First-principles data

Crystal & Case & Theory & Remark & VDE of the anion (dissociated into weakly bound fragments) [eV] \\
\hline
gaseous Ni(CO)3(SMe2) & name: tricarbonyl(dimethyl sulfide)nickel & r2SCAN-D4//ωB97X-D3(BJ) & not checked against measurements & 1.68 \\